## SrCa₃Si₂ in P2₁/m, #11
Meep, on r2SCAN with the gap of HSE06 results
WGP extinction ratio at 193 nm: 10.5 dB
wire grid polarizer transmission (193 nm): 23 %

## MgZr₃ in Pm3̄n, #223, (111) face
r2SCAN meta-GGA results
electron work function: 3.47 eV